Calculated properties

Compound; Space group; Case; Theory; Remark; Result; observed
K2TaNbO6; P4mm; +2% biaxial strain in the (001) plane; DFT-PBE; doubtful; electron effective mass m* 0.43 m₀; -
Mn; Im-3m; -; DFT-PBE; not the ground state; "density 8.288 g/cm³; mean distance to the closest neighbouring atom 2.427 Å; unit-cell parameter a 2.803 Å; average nearest-neighbor distance at the 8-coordinate Mn site 2.427 Å"; Mn (cubic): density 7.47 g/cm³ (293 K)